compound & symmetry & system & functional & average volume per atom [Å^3/atom] \\
\hline
W2Nb & Cmcm & -1.2% biaxial strain in the (100) plane & HISS+SOC & 16 \\